DFT results

Ag2In2Te3Se (space group C2)
functional: r²SCAN+rVV10
compression modulus: 46 GPa